Br-terminated Ge(100)-(2×1), one Br per dimer atom, etch step (*Ge)2(*GeBr)GeBr + F(g) → (*Ge)2GeBrF + *GeBr• (F• breaking the Ge-Ge dimer bond), 1.28 nm² cell by r2SCAN+rVV10 (remark: not checked against measurements) -> energy of the product relative to the separated reactants -2.80 eV, best-site reaction energy, ΔE_r, with the separated reactants as the zero of energy -3.24 eV
(100) LiF, ligand transfer F* + SiCl2(CH3)2 → Cl* + SiFCl(CH3)2, which hands Cl to a top Li atom (originally bonded to 5 F), 1.18 nm² cell by RPBE//r2SCAN+rVV10 (remark: not checked against measurements; the product has a lower form) -> ΔE_r from isolated reactants to desorbed products 1.11 eV, desorption energy of the volatile product 0.07 eV
reaction Ir(MeCp)(cod)* → Ir(cyclo[CCH2CH2CHCHCH2CH2CH])(MeCp)* + H* on Ir(111) precovered with 3.7 N per nm², 1.61 nm² cell, cod: 1,5-cyclooctadiene by RPBE//rev-vdW-DF2 (remark: this method puts whole depositions too far uphill; an adsorbate's ring lies on the surface, and has nearly left its metal) -> surface reaction energy ΔE, each adsorbate in its own cell 0.03 eV
elementary step CH3OH(ad) → CH3O(ad) + H(ad) on acac-modified Rh(211) (ligand density 1.7 nm⁻²), 1.78 nm² cell, acac: acetylacetonate by r2SCAN+rVV10//rev-vdW-DF2 (remark: not checked against measurements; the slab's lower magnetic state isn't used) -> surface reaction energy ΔE, each adsorbate in its own cell -0.37 eV
amorphous SiOCN containing 11 atomic percent hydrogen (modeled as Si40O40N18C10H14), reaction Si-O + H2S → Si-SH + H-O of one molecule with one Si-O bond, at one 1.61 Å bond picked as typical, with the attacked Si bonded to 2 O, 1 N and 1 C, and the leaving O to 2 Si at an angle of 152° to the bond by PBE0-D3(BJ) on r2SCAN+rVV10 geometries (remark: the same calculation in r2SCAN+rVV10 missed its lab check on reaction energies; the glass is a bond-switching model; the attacked bond doesn't fully break) -> reaction energy ΔE referenced to the isolated molecule and the bare glass, negative if favorable 1.87 eV
the reaction SiCl2OCH(CH3)2* → CH3CH(CH3)O* + SiCl2* on Si/Ti-terminated Ti5Si3(0001) by RPBE//rev-vdW-DF2 (remark: not checked against measurements; the program warned about an electronic state) -> surface reaction energy ΔE, each adsorbate in its own cell -0.81 eV
reaction Ni(dmap)2* → Ni(CH3N(CH3)CH2C(CH3)O)(dmap)* + H* on Al/Ni-terminated NiAl(110) precovered with 4.9 Al(CH3) per nm², 1.64 nm² cell, dmap: 1-dimethylamino-2-propoxide by RPBE//rev-vdW-DF2 (remark: this method puts whole depositions too far uphill; the layer rearranges into a higher form than its reference, and a lower one may exist; an adsorbed state may be short-lived; close to its periodic image, so may depend on the cell's size) -> surface reaction energy ΔE, each adsorbate in its own cell 2.02 eV
conversion of surface-bound cyclo[CCHCH2CH2CHCHCH2CH] to cyclo[CCH2CH2CHCCHCH2CH] by O adatoms, with OH* as co-product, on Pt(111) by r2SCAN+rVV10//rev-vdW-DF2 (remark: not checked against measurements) -> surface reaction energy ΔE, each adsorbate in its own cell -0.18 eV
the reaction CNH2* → CNH* + H* on Al-terminated D023-ZrAl3(110) by rev-vdW-DF2 (remark: not checked against measurements) -> surface reaction energy ΔE, each adsorbate in its own cell -0.01 eV
the reaction cyclo[C(CH3)CH2CH2CH2CH2]* → cyclo[C(CH3)CH2CH2CH2CH]* + H* on Si-terminated HfSi(210) (axes b < c < a) by optB88-vdW//rev-vdW-DF2 (remark: not checked against measurements) -> surface reaction energy ΔE, each adsorbate in its own cell -0.03 eV
W(110), with half a layer of O in threefold hollows (2×1), etch step *W + *OH + HCl(g) → *W-Cl + H2O(g) (HCl turning OH into H2O; once the site has reacted with 1 HCl), 1.13 nm² cell by rev-vdW-DF2//r2SCAN+rVV10 (remark: not checked against measurements; other bonds change too) -> lowest reaction energy found among the sites, separated reactants to separated products -0.45 eV
loss of one H atom from adsorbed HCHO to the Mo(110) surface, leaving HCO* and H*, at a CH2CHCHCH2 precoverage of 1.8 per nm², 1.12 nm² cell by rev-vdW-DF2 (remark: not checked against measurements; the layer has a lower arrangement that the search missed) -> surface reaction energy ΔE, each adsorbate in its own cell -0.57 eV
Si3H8_ads + F_ads → SiH3SiH2SiH2_ads + HF_ads on the Si-terminated tetragonal MoSi2(112) surface pre-covered by 14.5 fluorine atoms per square nanometre, 1.24 nm² cell by rev-vdW-DF2 (remark: not checked against measurements; the surface itself rearranges; the layer rearranges into a lower form than its reference; an adsorbed state may be short-lived; the layer rearranges into a higher form than its reference, and a lower one may exist; the layer has a lower arrangement that the search missed; may include a further rebuilding of the surface) -> surface reaction energy ΔE, each adsorbate in its own cell 1.18 eV
otherwise uncovered (110) surface of InP, reaction In(CH3)2* → InCH3* + CH3* (decomposition of an adsorbed fragment; the group's CH3 moves to a surface In atom that is bonded to its site, and its In atom bonds to a surface In atom that is bonded to its site) at two bonded surface atoms (In-CH3 and P-In(CH3)2), 1.47 nm² cell by r2SCAN+rVV10 (remark: not checked against measurements; the surface rearranged as it relaxed) -> energy of reaction 0.04 eV
clean amorphous Al2O3 surface, etch step ClF3(g) → ClF2 (on 1 Al and 1 O) + F (on 1 Al) (ClF3 breaking its Cl-F bond), 1.11 nm² cell by HSE06-D3(BJ)//r2SCAN+rVV10 (remark: not checked against measurements; a lower product lies off this path; one patch of a glass that a learned potential made) -> energy change on forming the product from the separated reactants -3.62 eV
loss of one H atom from adsorbed CH2CH to the Co/Si-terminated CoSi2(110) surface, leaving C2H2* and H* by rev-vdW-DF2 (remark: not checked against measurements) -> surface reaction energy ΔE, each adsorbate in its own cell 0.11 eV